Simulation summary

We ran r2SCAN with HSE06 band edges on a Mn-for-Sc substitution in cubic scandium oxide (on the 8a site with 6 O neighbours at a mean 2.12 Å) (remark: a further charge may be stable; this method missed its lab check) and found that its q_max (stable charge states) is 1 e and its lowest charge state that is stable is -1 e.
We ran HSE06 hybrid DFT on Ni on In's site in InAl3P4 (P-43m) (an ordered alloy) (remark: this method missed its lab check) and found that its q_max (stable charge states) is 0.00 e.
We ran r2SCAN with HSE06 band edges on a Si-for-Pb substitution in lead zirconate (PbZrO3) (Pbam) (on the 4g site with 4 O neighbours at a mean 2.50 Å) (remark: a lower state may be missing) and found that its q_max (stable charge states) is 2 e.
We ran DD-RSH-CAM on an Al-for-Zn substitution in ordered Mg0.5Zn0.5Se (P-4m2) (an ordered alloy) (remark: this method missed its lab check) and found that its q_max (stable charge states) is 1 e and its lowest charge state that is stable is 0.00 e.